Computed values

Task: estimate the LAK result for AgYIn2I6 [R3] (remark: doubtful: it includes the strain energy of another functional's geometry).
Answer: formation energy -1.13 eV per atom

As measured, SiC (phase not stated) has a formation enthalpy of -65.3 kJ/mol (298 K, marked uncertain).
Task: estimate the LDA result for 84R-SiC [R3m].
Answer: formation energy -0.26 eV per atom